Simulation summary

K2GaH5 (space group P4/mmm), with the lattice vectors of K2AlH5; HSE06 hybrid DFT; nearest-neighbor distance averaged over all atoms 2.013 Å; mean distance between the gallium site and the 6 closest atoms 1.771 Å
CaCoMnGe2 (space group I-4m2), +1.5% biaxial (001) strain at constant perpendicular cell length; DFT (PBEsol); nearest-neighbor distance averaged over all atoms 2.523 Å; shortest Co nearest-neighbour distance 2.375 Å; largest Co–ligand distance in the first coordination shell 2.375 Å
IrGe2 (space group Fm-3m), with the lattice vectors of IrSn2; r2SCAN meta-GGA; nearest-neighbor distance averaged over all atoms 2.758 Å; mean distance between the germanium site and the 4 closest atoms 2.758 Å
ordered In0.4Sc0.4Al0.2N (space group R3m), with the lattice vectors of Y2Sc2AlN5; r2SCAN meta-GGA; nearest-neighbor distance averaged over all atoms 2.271 Å; mean distance between the indium site and the 6 closest atoms 2.347 Å
CsBi2F7 (space group Cmmm), uniaxially strained by +1.5% along [001], zero transverse strain; HSE06 hybrid DFT; nearest-neighbor distance averaged over all atoms 2.412 Å; shortest F nearest-neighbour distance 2.300 Å; largest F–ligand distance in the first coordination shell 2.345 Å
RbVBr6 (space group C2/m), with the lattice vectors of CsVBr6; r2SCAN meta-GGA; nearest-neighbor distance averaged over all atoms 2.602 Å; mean distance between the rubidium site and the 10 closest atoms 3.774 Å
AlHfPd2 (space group P4/mmm), on the lattice of MgHfPd2; DFT (PBEsol); nearest-neighbor distance averaged over all atoms 2.780 Å; mean distance between the aluminum site and the 8 closest atoms 2.747 Å
CdCN2 (space group P21/c), with the lattice vectors of HgCN2; rVV10; nearest-neighbor distance averaged over all atoms 1.523 Å; mean distance between the cadmium site and the 2 closest atoms 2.393 Å